* amorphous HfO2 with 6.7 OH per nm², reaction O-H* + HfCpCl3 → O-HfCl3* + CpH (HfCpCl3 = trichloro(cyclopentadienyl)hafnium) at a full inhibitor layer of aniline (bound by aniline + OH* → C6H6N* + H2O; 4.2 per nm²), 1.19 nm² cell, gas at 10 Pa: transition-state theory on r2SCAN+rVV10 (remark: not checked against measurements; a surface atom is drawn up, over an unknown barrier; from a constrained structure, not a true saddle; one patch of a glass that a learned potential made; the inhibitors move aside, over an unknown barrier; with estimated vibrations) log10 of the prefactor of the reaction from the adsorbed state in s⁻¹ at 250 °C 12.0, base-10 logarithm of the unimolecular rate constant from the adsorbed state in s⁻¹ at 250 °C -22.7
* clean copper (111) surface, reaction Ru(tmm)(CO)3 → Ru(tmm)(CO)2* + CO* (Ru(tmm)(CO)3 = tricarbonyl(trimethylenemethane)ruthenium) at a full inhibitor layer of 1,3-dimethylimidazol-2-ylidene (bound by IMe → C5H7N2* + ½ H2; 3.4 per nm²), at a gas pressure of 10 Pa, in a 1.48 nm² simulation cell: transition-state theory on r2SCAN+rVV10 (remark: not checked against measurements; an unconfirmed saddle; with estimated vibrations) log10 of the prefactor of the reaction from the adsorbed state in s⁻¹ at 250 °C 12.6, base-10 logarithm of the unimolecular rate constant from the adsorbed state in s⁻¹ at 250 °C -3.8, log kb (base 10, backward reaction, s⁻¹) at 250 °C -3.1, log10 of the reactive sticking probability at 250 °C -17.8
* (110) face of tungsten with a half monolayer of atomic oxygen adsorbed in threefold hollow positions (2×1 periodicity), reaction [C6H6N]* + Hf(NMe2)4 → NMe2* + [C6H6N]Hf(NMe2)3 (Hf(NMe2)4 = tetrakis(dimethylamido)hafnium) at a full inhibitor layer of aniline (bound by aniline → C6H6N* + ½ H2; 3.5 per nm²), less one molecule per cell,, at a gas pressure of 10 Pa, in a 1.70 nm² simulation cell: transition-state theory on r2SCAN+rVV10 (remark: not checked against measurements; from a constrained structure, not a true saddle; with estimated vibrations) log10 of the prefactor of the reaction from the adsorbed state in s⁻¹ at 250 °C 8.1, base-10 logarithm of the unimolecular rate constant from the adsorbed state in s⁻¹ at 250 °C -11.3
* clean ruthenium (0001) surface, reaction Ru(tmm)(CO)3 → Ru(tmm)(CO)2* + CO* (Ru(tmm)(CO)3 = tricarbonyl(trimethylenemethane)ruthenium) at a full inhibitor layer of pinacolborane (bound by HBpin → BC6H12O2* + ½ H2; 2.5 per nm²), at a gas pressure of 10 Pa, in a 1.57 nm² simulation cell: transition-state theory on r2SCAN+rVV10 (remark: not checked against measurements; from a constrained structure, not a true saddle; the inhibitors move aside, over an unknown barrier; the top may be a constrained point on the way into the layer; with estimated vibrations) log10 of the prefactor of the reaction from the adsorbed state in s⁻¹ at 250 °C 12.8, base-10 logarithm of the unimolecular rate constant from the adsorbed state in s⁻¹ at 250 °C -14.5
* (2×1)-reconstructed Si0.5Ge0.5(100) with each dimer atom capped by one H, reaction Ge-H* + PH2(tBu) → Ge-PH2* + isobutane (PH2(tBu) = (tert-butyl)phosphine), at a gas pressure of 10 Pa, in a 1.22 nm² simulation cell: transition-state theory on r2SCAN+rVV10 (remark: this method missed its lab check on sticking probabilities; a lower path may exist; a structure isn't fully relaxed; one random arrangement of the alloy; with estimated vibrations) log10 of the prefactor of the reaction from the adsorbed state in s⁻¹ at 250 °C 12.0, base-10 logarithm of the unimolecular rate constant from the adsorbed state in s⁻¹ at 250 °C -15.4
* clean molybdenum (110) surface, reaction Hf(MeCp)2Me2 → Hf(MeCp)Me2* + MeCp* (Hf(MeCp)2Me2 = dimethylbis(methylcyclopentadienyl)hafnium), at a gas pressure of 10 Pa, in a 1.12 nm² simulation cell: transition-state theory on r2SCAN+rVV10 (remark: this method missed its lab check on sticking probabilities; a higher saddle may lie on the way; crowded by its periodic images; the adsorbed molecule has a nearly broken bond; the saddle covers only part of the step; the saddle may be that of another motion; with estimated vibrations) log10 of the prefactor of the reaction from the adsorbed state in s⁻¹ at 250 °C 12.8, base-10 logarithm of the unimolecular rate constant from the adsorbed state in s⁻¹ at 250 °C 12.0
* amorphous Ta2O5 with 4.7 OH/nm², functionalized by O-H* + MoO2Br2 → O-MoO2Br* + HBr, reaction MoO2Br* + H2 → MoHOBr(OH)*, at a gas pressure of 10 Pa, in a 1.27 nm² simulation cell: transition-state theory on r2SCAN+rVV10 (remark: not checked against measurements; one patch of a glass that a learned potential made; the precursor's own reaction is doubtful; the reference surface relaxed to a lower form; the slab has a lower form; with estimated vibrations) log10 of the prefactor of the reaction from the adsorbed state in s⁻¹ at 250 °C 9.9, base-10 logarithm of the unimolecular rate constant from the adsorbed state in s⁻¹ at 250 °C -4.9
* amorphous SiO2 surface bearing 4.1 OH groups per nm², reaction O-[C3H9Si]* + Y(MeCp)3 → O-Y(MeCp)2* + [C3H9Si]MeCp (Y(MeCp)3 = tris(methylcyclopentadienyl)yttrium) at a full inhibitor layer of (dimethylamino)trimethylsilane (bound by SiMe3(NMe2) + H* → SiC3H9* + C2H7N; 2.8 per nm²), less one molecule per cell,, at a gas pressure of 10 Pa, in a 1.45 nm² simulation cell: transition-state theory on r2SCAN+rVV10 (remark: not checked against measurements; a higher saddle may lie on the way; from a constrained structure, not a true saddle; one patch of a glass that a learned potential made; the slab has a lower form; with estimated vibrations) log10 of the prefactor of the reaction from the adsorbed state in s⁻¹ at 250 °C 11.1, base-10 logarithm of the unimolecular rate constant from the adsorbed state in s⁻¹ at 250 °C -21.5
* clean NiAl(110), reaction BuSH → SH* + C4H9* (BuSH = butanethiol), at a gas pressure of 10 Pa, in a 0.92 nm² simulation cell: transition-state theory on r2SCAN+rVV10 (remark: this method missed its lab check on sticking probabilities; with estimated vibrations) log10 of the prefactor of the reaction from the adsorbed state in s⁻¹ at 250 °C 12.9, base-10 logarithm of the unimolecular rate constant from the adsorbed state in s⁻¹ at 250 °C 3.3
* hydroxylated (0001) face of hexagonal La2O3 at an areal OH density of 10.0 nm⁻², reaction Ru(tmm)(CO)3 → Ru(tmm)(CO)2* + CO (Ru(tmm)(CO)3 = tricarbonyl(trimethylenemethane)ruthenium) at a full inhibitor layer of aniline (bound by aniline + OH* → C6H6N* + H2O; 3.3 per nm²), less one molecule per cell,, at a gas pressure of 10 Pa, in a 1.20 nm² simulation cell: transition-state theory on r2SCAN+rVV10 (remark: not checked against measurements; the slab has a lower form; the surface has many forms, and lower ones may exist; with estimated vibrations) log10 of the prefactor of the reaction from the adsorbed state in s⁻¹ at 250 °C 12.3, base-10 logarithm of the unimolecular rate constant from the adsorbed state in s⁻¹ at 250 °C -6.0
* 4H-SiC(0001), with one H on each top Si atom, reaction Si-H* + Hf(MeCp)2Me(OMe) → Si-OMe* + HfH(MeCp)2Me (Hf(MeCp)2Me(OMe) = methoxo(methyl)bis(methylcyclopentadienyl)hafnium), 0.98 nm² cell, gas at 10 Pa: transition-state theory on r2SCAN+rVV10 (remark: this method missed its lab check on sticking probabilities; a lower path may exist; on the hexagonally stacked one of this polytype's two terraces; with estimated vibrations) log10 of the prefactor of the reaction from the adsorbed state in s⁻¹ at 250 °C 8.9, base-10 logarithm of the unimolecular rate constant from the adsorbed state in s⁻¹ at 250 °C -16.4
* clean TiN(100), reaction Ru(tmm)(CO)3 → Ru(tmm)(CO)2* + CO* (Ru(tmm)(CO)3 = tricarbonyl(trimethylenemethane)ruthenium) at a full inhibitor layer of 1,2-ethanedithiol (bound by ethanedithiol → C2H5S2* + ½ H2; 3.4 per nm²), less one molecule per cell,, at a gas pressure of 10 Pa, in a 1.78 nm² simulation cell: transition-state theory on r2SCAN+rVV10 (remark: not checked against measurements; from a constrained structure, not a true saddle; its electronic state is in doubt; the reference layer relaxed to a lower form; the top may be a constrained point on the way into the layer; with estimated vibrations) log10 of the prefactor of the reaction from the adsorbed state in s⁻¹ at 250 °C 13.1, base-10 logarithm of the unimolecular rate constant from the adsorbed state in s⁻¹ at 250 °C 1.1
* amorphous Al2O3 surface bearing 7.2 OH groups per nm², reaction MoCl5 → MoCl4* + Cl* at a full inhibitor layer of octylphosphonic acid (bound by OctPO3H2 → OctPO3H2*; 4.5 per nm²), at a gas pressure of 10 Pa, in a 1.11 nm² simulation cell: transition-state theory on r2SCAN+rVV10 (remark: not checked against measurements; from a constrained structure, not a true saddle; one patch of a glass that a learned potential made; the reference layer relaxed to a lower form; the slab has a lower form; with estimated vibrations) log10 of the prefactor of the reaction from the adsorbed state in s⁻¹ at 400 °C 10.3, base-10 logarithm of the unimolecular rate constant from the adsorbed state in s⁻¹ at 400 °C -24.6
* a-Si3N4 slab terminated by NH2 (4.3 nm⁻²) and NH (4.3 nm⁻²), reaction N-H* + MoCl5 → N-MoCl4* + HCl at a full inhibitor layer of butyltrihydroxysilane (bound by Si(nBu)(OH)3 + NH2* → SiC4H11O3* + NH3; 3.4 per nm²), at a gas pressure of 10 Pa, in a 1.16 nm² simulation cell: transition-state theory on r2SCAN+rVV10 (remark: not checked against measurements; a higher saddle may lie on the way; from a constrained structure, not a true saddle; its edge-sharing tetrahedra may be unusually reactive; its electronic state is in doubt; one patch of a glass that a learned potential made; the slab has a lower form; with estimated vibrations) log10 of the prefactor of the reaction from the adsorbed state in s⁻¹ at 400 °C 10.7, base-10 logarithm of the unimolecular rate constant from the adsorbed state in s⁻¹ at 400 °C -9.6
* Si(100)-(2×1):Cl with one Cl per dimer atom, reaction MoCl5 → MoCl4* + Cl* (opening one of the surface's Si-Si bonds), at a gas pressure of 10 Pa, in a 1.18 nm² simulation cell: transition-state theory on r2SCAN+rVV10 (remark: this method missed its lab check on sticking probabilities; a spin crossing wasn't calculated; an upper limit; with estimated vibrations) log10 of the prefactor of the reaction from the adsorbed state in s⁻¹ at 250 °C 11.1, base-10 logarithm of the unimolecular rate constant from the adsorbed state in s⁻¹ at 250 °C -4.7
* disordered RuO2 layer on Ru(0001), with 3.8 OH per nm² (a model of ruthenium's native oxide), reaction Ru(tmm)(CO)3 → Ru(tmm)(CO)2* + CO (Ru(tmm)(CO)3 = tricarbonyl(trimethylenemethane)ruthenium) at a full inhibitor layer of acetic acid (bound by AcOH + OH* → C2H3O2* + H2O; 3.8 per nm²), less one molecule per cell,, 1.57 nm² cell, gas at 10 Pa: transition-state theory on r2SCAN+rVV10 (remark: not checked against measurements; from a constrained structure, not a true saddle; one patch of a glass that a learned potential made; the reference layer relaxed to a lower form; the true top may be higher; with estimated vibrations) log10 of the prefactor of the reaction from the adsorbed state in s⁻¹ at 250 °C 12.8, base-10 logarithm of the unimolecular rate constant from the adsorbed state in s⁻¹ at 250 °C 0.5
* Ge(100)-(2×1):H with one H per dimer atom, reaction Ru(EtCp)2 → Ru(EtCp)* + EtCp* (with further changes of bonds; Ru(EtCp)2 = bis(ethylcyclopentadienyl)ruthenium), at a gas pressure of 10 Pa, in a 1.28 nm² simulation cell: transition-state theory on r2SCAN+rVV10 (remark: this method missed its lab check on sticking probabilities; a lower path may exist; other bonds change too; with estimated vibrations) log10 of the prefactor of the reaction from the adsorbed state in s⁻¹ at 250 °C 13.7, base-10 logarithm of the unimolecular rate constant from the adsorbed state in s⁻¹ at 250 °C -16.8
* clean cobalt (0001) surface, reaction Ru(chd)(CO)3 → Ru(chd)(CO)2* + CO* (Ru(chd)(CO)3 = tricarbonyl(1,3-cyclohexadiene)ruthenium), at a gas pressure of 10 Pa, in a 0.84 nm² simulation cell: transition-state theory on r2SCAN+rVV10 (remark: this method missed its lab check on sticking probabilities; a lower path may exist; a structure isn't fully relaxed) log10 of the prefactor of the reaction from the adsorbed state in s⁻¹ at 250 °C 13.2, base-10 logarithm of the unimolecular rate constant from the adsorbed state in s⁻¹ at 250 °C 10.2
* Cu2O(100) with 5.6 bridging OH per nm² (a model of copper's native oxide), carrying the product of Mo(cht)(CO)3 → Mo(cht)(CO)2* + CO, reaction Mo(cht)(CO)2* + H2 → Mo(cht)(CO)(H2)* + CO, at a gas pressure of 10 Pa, in a 1.43 nm² simulation cell: transition-state theory on r2SCAN+rVV10 (remark: not checked against measurements; an unconfirmed saddle; the adsorbed and transition states count from slightly different forms of the surface; with estimated vibrations) log10 of the prefactor of the reaction from the adsorbed state in s⁻¹ at 250 °C 11.6, base-10 logarithm of the unimolecular rate constant from the adsorbed state in s⁻¹ at 250 °C 0.0
* Mo native oxide, modeled as a-MoO3 with 4.1 OH/nm², reaction Ru(tmm)(CO)3 → Ru(tmm)(CO)2* + CO (Ru(tmm)(CO)3 = tricarbonyl(trimethylenemethane)ruthenium) at a full inhibitor layer of butylphosphonic acid (bound by BuPO3H2 + OH* → PC4H10O3* + H2O; 3.4 per nm²), at a gas pressure of 10 Pa, in a 1.46 nm² simulation cell: transition-state theory on r2SCAN+rVV10 (remark: not checked against measurements; from a constrained structure, not a true saddle; one patch of a glass that a learned potential made; with estimated vibrations) log10 of the prefactor of the reaction from the adsorbed state in s⁻¹ at 250 °C 14.0, base-10 logarithm of the unimolecular rate constant from the adsorbed state in s⁻¹ at 250 °C -7.9
* amorphous TiO2 with adsorbed O-Ru(C6H6)(chd·H)* (OH density 4.1 per nm²) from the addition of Ru(C6H6)(chd) to O-H* with no gas-phase byproduct, reaction Ru(C6H6)(chd·H)* + H2 → RuH(C6H6)(chd·H)* + H* (with that H on an atom that held the fragment), at a gas pressure of 10 Pa, in a 1.46 nm² simulation cell: transition-state theory on r2SCAN+rVV10 (remark: not checked against measurements; a lower path may exist; one patch of a glass that a learned potential made; with estimated vibrations) log10 of the prefactor of the reaction from the adsorbed state in s⁻¹ at 250 °C 13.0, base-10 logarithm of the unimolecular rate constant from the adsorbed state in s⁻¹ at 250 °C 1.7
* amorphous WO3 with 4.1 OH per nm² (a model of tungsten's native oxide), reaction Mo(PhEt)2 → C16H19Mo* + H* (by C-H scission; Mo(PhEt)2 = bis(ethylbenzene)molybdenum), 1.46 nm² cell, gas at 10 Pa: transition-state theory on r2SCAN+rVV10 (remark: this method missed its lab check on sticking probabilities; a lower path may exist; an electron probably moves on adsorption; an upper limit; one patch of a glass that a learned potential made; the adsorbed molecule is an ion; with estimated vibrations) log10 of the prefactor of the reaction from the adsorbed state in s⁻¹ at 250 °C 11.1, base-10 logarithm of the unimolecular rate constant from the adsorbed state in s⁻¹ at 250 °C -24.8